* Sc4AsSe3 [Cmmm], +3% biaxial strain in the (001) plane: r2SCAN (remark: without LO-TO splitting) ω<sub>max</sub>(Γ) 255 cm^-1
* Rh-Cu-Al compound RhCu<sub>2</sub>Al [P4/mmm]: vdW-DF (remark: without LO-TO splitting) ω<sub>max</sub>(Γ) 272 cm^-1
* CaSr<sub>3</sub>K<sub>2</sub>Rb<sub>2</sub>As<sub>4</sub> [Fmm2]: r2SCAN (remark: without LO-TO splitting) ω<sub>max</sub>(Γ) 207 cm^-1
* indium manganese zinc fluoride (In<sub>2</sub>MnZnF<sub>6</sub>) [Fm-3m]: HSE06 (remark: without LO-TO splitting) ω<sub>max</sub>(Γ) 464 cm^-1
* LaCaSbTe [R3m]: PET-OMAD-S (machine-learned potential) (remark: without LO-TO splitting) ω<sub>max</sub>(Γ) 180 cm^-1
* actinium yttrium thallium telluride (Ac<sub>2</sub>YTl<sub>3</sub>Te<sub>6</sub>) [C2/m], +1% biaxial strain in the (010) plane: PBEsol (remark: without LO-TO splitting) ω<sub>max</sub>(Γ) 141 cm^-1
* Sn3Ge2C [I-4m2], +2% uniaxial strain along [001]: PBEsol (remark: without LO-TO splitting) ω<sub>max</sub>(Γ) 442 cm^-1
* Y<sub>2</sub>CN<sub>2</sub>O<sub>2</sub> [P-3m1], -3% biaxial strain in the (0001) plane: r2SCAN (remark: without LO-TO splitting) ω<sub>max</sub>(Γ) 2189 cm^-1
* Al₂BiSbTe₄ [P2/m, No. 10], under 3 GPa: MACE-MPA-0 (machine-learned potential) (remark: without LO-TO splitting) ω<sub>max</sub>(Γ) 256 cm^-1
* La-Pt-Sn compound LaPtSn [P-6m2]: r2SCAN (remark: without LO-TO splitting) ω<sub>max</sub>(Γ) 172 cm^-1
* Ni-Cu-In compound NiCuIn<sub>4</sub> [P4/mmm]: SevenNet-0 (machine-learned potential) (remark: without LO-TO splitting) ω<sub>max</sub>(Γ) 172 cm^-1
* Mg4RhCu [I422], +4.5% shear strain between [110] and [001]: PET-OMat-S (machine-learned potential) (remark: without LO-TO splitting) ω<sub>max</sub>(Γ) 288 cm^-1
* copper zinc iodide (Cu<sub>2</sub>ZnI<sub>4</sub>) [I-42m]: PET-MAD-S 1.6 (machine-learned potential) (remark: without LO-TO splitting) ω<sub>max</sub>(Γ) 177 cm^-1
* Bi2O2Te [I4/mmm], +3% uniaxial strain along [001]: HSE06 (remark: without LO-TO splitting) ω<sub>max</sub>(Γ) 403 cm^-1
* cadmium tantalum niobium nitride (Cd<sub>4</sub>TaNbN<sub>6</sub>) [C2]: HSE06 (remark: without LO-TO splitting) ω<sub>max</sub>(Γ) 790 cm^-1
* Co3Ge [I4/mmm]: CHGNet 0.3.0 (machine-learned potential) (remark: without LO-TO splitting) ω<sub>max</sub>(Γ) 148 cm^-1
* CuHg2GaTe4 [Cm]: PBEsol (remark: without LO-TO splitting) ω<sub>max</sub>(Γ) 196 cm^-1
* AlB2-type ScB<sub>2</sub>: rVV10 (remark: without LO-TO splitting) ω<sub>max</sub>(Γ) 737 cm^-1
* CsNaCd2As2 [P-3m1]: PET-OMat-S+D3(BJ) (machine-learned potential) (remark: doubtful: it relaxed to a cell whose proportions differ from the given one's by over 8%; without LO-TO splitting) ω<sub>max</sub>(Γ) 201 cm^-1
* RhGaS [Pmn21], -1% uniaxial strain along [010]: PBEsol (remark: without LO-TO splitting) ω<sub>max</sub>(Γ) 412 cm^-1
* Mn-Sn compound Mn<sub>3</sub>Sn [Fm-3m]: MACE-MPA-0 (machine-learned potential) (remark: not the ground state; without LO-TO splitting) ω<sub>max</sub>(Γ) 203 cm^-1
* Hg<sub>2</sub>Cd<sub>3</sub>SSe<sub>4</sub> [R3m]: SevenNet-l3i5 (machine-learned potential) (remark: without LO-TO splitting) ω<sub>max</sub>(Γ) 247 cm^-1
* rubidium niobium oxide (Rb<sub>3</sub>NbO<sub>4</sub>) [I4/mmm]: PBEsol (remark: without LO-TO splitting) ω<sub>max</sub>(Γ) 766 cm^-1
* Hg<sub>3</sub>S<sub>2</sub>Se [P31m]: PBEsol (remark: without LO-TO splitting) ω<sub>max</sub>(Γ) 270 cm^-1